Calculated properties

crystal  functional  remark  result
N on O's site in amorphous Ga-Zn oxide (Ga:Zn = 1:1)  DD-PBE0  a learned potential made the glass; not checked against measurements, and a related check on crystals missed  standard deviation over sites of the reaction energy of filling the O vacancy (from ½N2, charge 0 when empty and -1 when filled, Fermi level at the conduction band minimum) 0.58 eV; standard deviation over sites of the reaction energy of filling the O vacancy (from ½N2, charge +2 when empty and -1 when filled, Fermi level at the conduction band minimum) 0.83 eV
F on O's site in amorphous In-Zn oxide (In:Zn = 1:5)  HISS  a learned potential made the glass; not checked against measurements; the sites that gave a value needn't be typical  standard deviation over sites of the reaction energy of filling the O vacancy (from ½F2, charge 0 when empty and +1 when filled, Fermi level at the conduction band minimum) 0.41 eV